DFT results

Fe$_2$Pt$_5$Ni$_3$ (101) (space group No. 123) (slab thickness = 10.6 Å) was studied in hybrid DFT (HSE06), where its work function φ equals 4.4 eV.
Within hybrid DFT (HSE06), Ta$_2$Co$_3$Cu$_3$ (010) (space group No. 8) (slab thickness = 5.4 Å) is found to have a work function φ of 4.4 eV.
A (110) surface slab of MgPtIn (approx. thickness 11 Å, Ga instead of the outermost In) was studied in TM, where its work function φ equals 3.9 eV.
Within DFT (r2SCAN), Co$_3$PdNi$_2$ (11-20) (space group No. 187) (slab thickness = 7.6 Å) is found to have a work function φ of 4.4 eV.
TaNb$_2$Ge$_6$ (001) (space group No. 21) (slab thickness = 13.5 Å) was studied in DFT (r2SCAN), where its work function φ equals 4.3 eV.
Ca$_3$Pd$_4$Sn$_2$ (010) (space group No. 12) (slab thickness = 4.5 Å) was studied in hybrid DFT (HSE06), where its work function φ equals 2.7 eV.
Within r²SCAN+rVV10+SOC, Ba$_6$Pt$_2$Au (10-10) (space group No. 162) (slab thickness = 13.7 Å) is found to have a work function φ of 2.3 eV.
Within HSEsol, the (100) surface of WZnAl2 (space group I-4m2) (3.7 Å film) is found to have a work function φ of 4.0 eV.
A (100) surface slab of V$_2$Al$_3$ (parent-cubic {310} orientation, thickness of about 9 Å, with replacement of the outermost aluminum by indium) was studied in hybrid DFT (HSE06), where its work function φ equals 4.1 eV.
The (100) surface of LuB2C (space group Pbam) (13.3 Å film) was studied in r²SCAN+D4, where its work function φ equals 3.3 eV.
Within hybrid DFT (HSE06), Pt$_5$PdGe$_2$Si (010) (space group No. 38) (slab thickness = 11.4 Å) is found to have a work function φ of 4.9 eV.
Within r²SCAN+rVV10, VCo$_3$ (0001) (space group No. 166) (slab thickness = 13.9 Å) (remark: doubtful) is found to have a work function φ of 5.1 eV.
Ni$_3$Ga$_2$Al (10-10) (space group No. 164) (slab thickness = 10.5 Å) was studied in r²SCAN+rVV10, where its work function φ equals 4.8 eV.
The (11-20) surface of Co3Zn (space group P-6m2) (5.0 Å film) was studied in DFT (PBEsol), where its work function φ equals 4.5 eV.
Within r²SCAN+D3(BJ), Mg$_4$Sn$_3$ (110) (space group No. 71) (slab thickness = 7.9 Å) is found to have a work function φ of 3.8 eV.
TaNb$_4$CN$_4$ (110) (space group No. 107) (slab thickness = 4.4 Å) was studied in DFT (PBEsol), where its work function φ equals 3.4 eV.
Within hybrid DFT (HSE06), a (100) film of IrNi3B2 (about 11 Å thick ({111} on the underlying cubic axes), with Pd for the outermost Ir) is found to have a work function φ of 4.7 eV.
Within hybrid DFT (HSE06), La$_6$C$_2$N (010) (space group No. 12) (slab thickness = 7.3 Å) is found to have a work function φ of 2.4 eV.
The (100) surface of LaCuIn3 (space group I4mm) (9.0 Å film) was studied in GAM, where its work function φ equals 3.8 eV.
Within DFT (PBEsol), W$_3$Mo$_2$Ni (010) (space group No. 38) (slab thickness = 4.8 Å) is found to have a work function φ of 4.4 eV.
Within vdW-DF-cx, the (0001) surface of Pt2AuAg3 (space group P-3m1) (14.1 Å film) is found to have a work function φ of 5.0 eV.
TiV$_3$ (100) (space group No. 129) (slab thickness = 8.9 Å) was studied in HSE03, where its work function φ equals 3.5 eV.
Pt$_4$Ag (101) (space group No. 87) (slab thickness = 9.9 Å) was studied in vdW-DF3-opt2, where its work function φ equals 5.4 eV.
VCrIrSi (110) (space group No. 216) (slab thickness = 6.2 Å) was studied in v2-sregTM (remark: doubtful), where its work function φ equals 4.7 eV.
A (100) surface slab of CoCu$_2$Al$_4$ (thickness t ≈ 12 Å (ordered-cell indices), Sn substitution at the outermost Al sites) was studied in SCAN+rVV10, where its work function φ equals 4.3 eV.
Within DFT (r2SCAN), BaZnIn (010) (space group No. 12) (slab thickness = 10.0 Å) is found to have a work function φ of 3.0 eV.
Within hybrid DFT (HSE06), YbNiGa (001) (space group No. 62) (slab thickness = 14.7 Å) is found to have a work function φ of 2.5 eV.
HfZr$_2$Ag (110) (space group No. 123) (slab thickness = 8.9 Å) was studied in r²SCAN+D3(BJ)-ATM, where its work function φ equals 3.9 eV.
Within r²SCAN+SOC, the (010) surface of YZr5N6 (space group C2/m) (14.6 Å film) is found to have a work function φ of 2.6 eV.
MgY$_2$Cu$_2$ (100) (space group No. 127) (slab thickness = 11.4 Å) was studied in hybrid DFT (HSE06), where its work function φ equals 3.1 eV.
Within DFT (r2SCAN), Ir$_5$ZnAl$_4$ (101) (space group No. 123) (slab thickness = 11.7 Å) is found to have a work function φ of 4.0 eV.
Within HSEsol+SOC, Au$_2$Cu (001) (space group No. 139) (slab thickness = 5.7 Å) (remark: doubtful: the k-mesh, or the interpolation on it, may be too coarse) is found to have a work function φ of 5.0 eV.